Sr2GdOsO6 (P2_1/c, No. 14) / r²SCAN / minimum Os–O interatomic distance: 1.97 angstrom / minimum Gd–O interatomic distance: 2.26 angstrom / minimum Sr–O interatomic distance: 2.53 angstrom
Sc3Co8Ga (R3m, No. 160) / r²SCAN / Co–Co nearest-neighbor distance: 2.39 angstrom / minimum Sc–Co interatomic distance: 2.74 angstrom / minimum Co–Ga interatomic distance: 2.75 angstrom
Ba2Cu3Au (Fmmm) / r²SCAN / Cu–Cu nearest-neighbor distance: 2.47 angstrom / minimum Cu–Au interatomic distance: 2.66 angstrom / minimum Ba–Cu interatomic distance: 3.34 angstrom / minimum Ba–Au interatomic distance: 3.40 angstrom
C10H7NO2 (P-1, No. 2) / r2SCAN+rVV10 / minimum C–H interatomic distance: 1.08 angstrom / minimum C–O interatomic distance: 1.20 angstrom / minimum C–N interatomic distance: 1.30 angstrom / C–C nearest-neighbor distance: 1.35 angstrom
AcRh2Si (Cmcm, No. 63) / r²SCAN / minimum Rh–Si interatomic distance: 2.41 angstrom / minimum Ac–Rh interatomic distance: 3.07 angstrom
C16H16N2O3S (P-1) / r2SCAN+rVV10 / minimum H–N interatomic distance: 1.02 angstrom / minimum C–H interatomic distance: 1.08 angstrom / minimum C–O interatomic distance: 1.23 angstrom / minimum C–N interatomic distance: 1.33 angstrom / C–C nearest-neighbor distance: 1.38 angstrom / minimum C–S interatomic distance: 1.68 angstrom
Zr4Cu3 (I4/mmm, No. 139) / r²SCAN / Cu–Cu nearest-neighbor distance: 2.58 angstrom / minimum Zr–Cu interatomic distance: 2.80 angstrom
Pb5SeS4 (C2/m, No. 12) / r2SCAN+rVV10 / minimum Pb–S interatomic distance: 2.96 angstrom / minimum Pb–Se interatomic distance: 3.03 angstrom
Ta3Ir4Ga (Pmmm, No. 47) / r²SCAN / minimum Ir–Ga interatomic distance: 2.74 angstrom / minimum Ta–Ir interatomic distance: 2.76 angstrom
NaAlF4 (P2_1/c, No. 14) / r²SCAN / minimum Al–F interatomic distance: 1.75 angstrom / minimum Na–F interatomic distance: 2.21 angstrom
BaCuFeF7 (C2, No. 5) / r2SCAN+U / minimum Cu–F interatomic distance: 1.84 angstrom / minimum Fe–F interatomic distance: 1.88 angstrom / minimum Ba–F interatomic distance: 2.68 angstrom
C10H10Br6CuN2 (P-1, No. 2) / r2SCAN+rVV10 / minimum N–H interatomic distance: 1.03 angstrom / minimum H–C interatomic distance: 1.08 angstrom / C–C nearest-neighbor distance: 1.38 angstrom / minimum C–Br interatomic distance: 1.88 angstrom / minimum Cu–Br interatomic distance: 2.37 angstrom
Hf2Ir5Ge (Pbam, No. 55) / r²SCAN / minimum Ir–Ge interatomic distance: 2.60 angstrom / minimum Hf–Ir interatomic distance: 2.73 angstrom
LaCe2Rh2Pd2Si4 (Immm, No. 71) / r²SCAN / minimum Rh–Si interatomic distance: 2.39 angstrom / Si–Si nearest-neighbor distance: 2.43 angstrom / minimum Pd–Si interatomic distance: 2.45 angstrom / minimum Ce–Pd interatomic distance: 3.16 angstrom / minimum La–Si interatomic distance: 3.19 angstrom
Cr2P3O10 (P2_1/m, No. 11) / r2SCAN+U / minimum P–O interatomic distance: 1.49 angstrom / minimum Cr–O interatomic distance: 1.94 angstrom
PdCu3 (I4/mmm) / r²SCAN / Cu–Cu nearest-neighbor distance: 2.58 angstrom / minimum Pd–Cu interatomic distance: 2.58 angstrom
Ra2OAtF (C2/m) / r2SCAN+rVV10 / minimum Ra–O interatomic distance: 2.62 angstrom / minimum Ra–F interatomic distance: 2.66 angstrom / minimum Ra–At interatomic distance: 3.83 angstrom
BaLaSe2F (P4/nmm, No. 129) / r2SCAN+rVV10 / minimum Ba–F interatomic distance: 2.64 angstrom / minimum La–Se interatomic distance: 2.72 angstrom
CsBeUN3 (P2_1/m, No. 11) / r²SCAN / minimum Be–N interatomic distance: 1.67 angstrom / minimum U–N interatomic distance: 2.11 angstrom / minimum Cs–N interatomic distance: 3.20 angstrom
K2CuBr4 (P4/mmm, No. 123) / r2SCAN+rVV10 / minimum Cu–Br interatomic distance: 2.42 angstrom / minimum K–Br interatomic distance: 3.36 angstrom
KNa2ZnF5 (Immm, No. 71) / r²SCAN / minimum Zn–F interatomic distance: 1.96 angstrom / minimum Na–F interatomic distance: 2.23 angstrom / minimum K–F interatomic distance: 2.88 angstrom
Fe3Pt (Immm, No. 71) / r²SCAN / Fe–Fe nearest-neighbor distance: 2.49 angstrom / minimum Fe–Pt interatomic distance: 2.57 angstrom
TaFe3B2 (P6/mmm, No. 191) / r²SCAN / minimum Fe–B interatomic distance: 2.10 angstrom / minimum Ta–B interatomic distance: 2.71 angstrom
K4In3RuO8 (R-3m, No. 166) / r²SCAN / minimum Ru–O interatomic distance: 2.13 angstrom / minimum In–O interatomic distance: 2.21 angstrom / minimum K–O interatomic distance: 2.67 angstrom